Ge2Au2Te5 (space group P-3m1, #164)
functional: rev-vdW-DF2
mass per unit volume: 8.444 g/cm3
mean nearest-neighbor separation: 2.902 Å
lattice parameter a: 4.193 Å
cell length c: 15.20 Å
average of the 6 shortest interatomic distances from the Au site: 2.884 Å

NaCaBO3 (space group C2/c, #15)
functional: r²SCAN
formation energy: -2.76 eV atom⁻¹

CsRbIn2Cl6 (space group F-43m, #216)
functional: PET-OMat-S (machine-learned potential)
formation energy: -1.61 eV atom⁻¹

SnSiO4 (space group C2), +1.2% biaxial strain in the (010) plane
functional: mBJ
calculated band gap: 4.54 eV

Li4SrSe2I2 (space group P4/mmm, #123)
functional: PBE+D3
formation energy: -1.46 eV atom⁻¹

ordered Al0.75In0.25P (space group P-43m, #215), -1% [001] uniaxial strain
functional: PBE+D3(BJ)
calculated smallest valence-to-conduction band gap at the same k-point: 1.657 eV

Ti2Pt3SSe9 (space group P3m1, #156)
functional: rVV10
remark: doubtful
electronic density of states near the Fermi level (within about 0.4 eV): 0.328 states/eV per atom

Mg5ZnS6 (space group C2/m, #12)
functional: GGA-PBEsol
ε_s: 19.5

HgSO4 (mercuric sulfate) (space group F-43m, #216)
functional: LDA
remark: doubtful: the cell is unstable against strain in DFT
second-order elastic constant C11: 64.57 GPa
second-order elastic constant C12: 72.48 GPa
second-order elastic constant C44: -10.64 GPa

La4BiSb (space group Cmmm, #65)
functional: AM05
remark: doubtful: it includes the strain energy of another functional's geometry
formation energy: -0.83 eV atom⁻¹

CaNi2SiO6 (space group Cc, #9)
functional: r²SCAN
magnetic moment per atom: 0.00 μB per atom

In5Al3P7As (space group Cm, #8), biaxially strained by +3% in the (001) plane, cell otherwise fixed
functional: PBE0@PBE
calculated band gap: 2.29 eV

Hf2ZrTiO8 (space group Cmmm)
functional: LAK
remark: doubtful
conduction-band effective mass: 1.38 m0

Mg2SnGeO6 (space group R3, #146)
functional: MACE-MPA-0 (machine-learned potential)
second-order elastic constant C44: 69.00 GPa
Poisson's ratio from the Hill-averaged bulk and shear moduli: 0.272
polycrystalline P-wave velocity: 7.093 km/s
speed of sound (shear waves, polycrystal): 3.968 km/s
Debye temperature Θ_D from the average sound velocity: 593.0 K

GdCo12Si6 (space group R-3m, #166)
functional: PBE+U
lattice parameter a: 10.33 Å
cell length c: 7.762 Å

BaSrZr2O6 (space group P4/mmm, #123), under biaxial strain of +2% in the (001) plane
functional: r²SCAN
lattice parameter a: 4.262 Å
cell length c: 8.279 Å
mass per unit volume: 5.559 g/cm3
mean nearest-neighbor separation: 2.270 Å
d_min(O–first shell): 2.045 Å
longest O bond length in the first coordination shell: 2.131 Å

ordered Hf0.5Zr0.5 (space group Cmmm, #65), at a pressure of 4.5 GPa
functional: GGA-PBE
longest Hf bond length in the first coordination shell: 3.159 Å
relative volume change: -4.282 %

In3GaP2As2 (space group Pmm2, #25)
functional: PBEsol+D3(BJ)
remark: doubtful: the gap is so narrow that the bands may be crossed or inverted
calculated band gap: 0.07 eV

Pb3Ti2SnO9 (space group Pm, #6), under biaxial strain of +0.75% in the (001) plane
functional: LAK
mean atomic volume: 13.6 Å³/atom

chlorargyrite (silver(I) chloride), under biaxial strain of +3% in the (110) plane
functional: PBE+D3(BJ)
elastic strain energy: 4.381 meV atom⁻¹
average in-plane stress (σ_xx + σ_yy)/2 (tensile > 0): 1.119 GPa

K2MgCrF6 (space group I4/mmm, #139)
functional: LDA+U
magnetic moment per atom: 0.40 μB per atom

CaPd5 (space group P6/mmm, #191), strained +0.75% in shear between [11-20] and [0001]
functional: GGA-PBEsol
mean nearest-neighbor separation: 2.706 Å
d_min(Pd–first shell): 2.628 Å
longest Pd bond length in the first coordination shell: 2.673 Å

MnZn4 (space group Im-3m, #229), +2% [001] uniaxial strain
functional: PW91
remark: not the ground state
magnetic moment per atom: 0.00 μB per atom

Ti2SnO6 (space group C2, #5), under biaxial strain of +2% in the (001) plane
functional: GW (G₀W₀@PBE)
calculated smallest valence-to-conduction band gap at the same k-point: 5.735 eV

TaNbW5Mo (space group R3m), +1.6% biaxial strain in the (0001) plane
functional: r²SCAN
electronic density of states near the Fermi level (within about 0.2 eV): 0.381 states/eV per atom
elastic strain energy: 11.30 meV atom⁻¹
average in-plane stress (σ_xx + σ_yy)/2 (tensile > 0): 7.098 GPa

ordered TiSe0.5Te1.5 (space group P-3m1, #164)
functional: GGA-PBE
electronic density of states near the Fermi level (within about 0.4 eV): 0.596 states/eV per atom

Zn3SSeTe (space group Imm2, #44)
functional: LDA
mean atomic volume: 22.8 Å³/atom

NbSnSe3Te (space group P3m1, #156)
functional: rVV10
mean atomic volume: 25.9 Å³/atom

Hg4SSeTe2 (space group Pm, #6)
functional: SevenNet-0 (machine-learned potential)
remark: without LO-TO splitting
highest phonon wavenumber at q = 0 (without LO–TO splitting): 222 1/cm

ZrTi2N3 (space group I4/mmm, #139), biaxially strained by +2% in the (001) plane, cell otherwise fixed
functional: GGA-PBEsol
electronic density of states near the Fermi level (within about 0.2 eV): 0.400 states/eV per atom
elastic strain energy: 17.22 meV atom⁻¹
average in-plane stress (σ_xx + σ_yy)/2 (tensile > 0): 12.71 GPa

CuPt-ordered Ga0.5Al0.5As, uniaxial [0001] strain of +3.6%, laterally clamped
functional: GGA-PBEsol
elastic strain energy: 12.37 meV atom⁻¹
σ (uniaxial, tension positive): 4.708 GPa

MoRu2Co (space group P4/mmm, #123)
functional: GGA-PBE
second-order elastic constant C13: 223.2 GPa
second-order elastic constant C33: 413.7 GPa
second-order elastic constant C44: 203.2 GPa
Poisson's ratio from the Hill-averaged bulk and shear moduli: 0.268
polycrystalline P-wave velocity: 6.675 km/s
speed of sound (shear waves, polycrystal): 3.761 km/s